Simulation summary

With LAK ΔSCF on r²SCAN geometries, we obtain for a Ga atom (neighbours O at 1.81, 1.85 and 1.88 Å; H at 1.60 Å; nearest metal Ga at 2.90 Å; 1.6 Å from the defect) at an O vacancy holding one H (charge +1; as H on metal; the missing O was bonded to 1 In, 2 Ga and 1 Zn; nearest metals Ga at 1.8 Å, Zn at 2.1 Å, In at 2.3 Å, Ga at 2.3 Å and Ga at 3.4 Å) in a-InGaZnO4 (remark: not checked against measurements; a learned potential made the glass; without the cell's charged background, about 0.2 eV higher per unit of positive charge) a Ga 2p core-level binding energy shift relative to the Ga average in the defect-free film of -0.21 eV.